Simulation summary

Crystal; Symmetry; Method; Remark; Mean electron mass [m_e]
ScSbO4; P2/c, #13; PBEsol; -; 0.49
Li2SrPbAs2; P-3m1, #164; r2SCAN; -; 0.21
Sr3In2O6; I4/mmm; WC; -; 0.28
KNa3C4N4; Pm, #6; LDA; doubtful; 4.07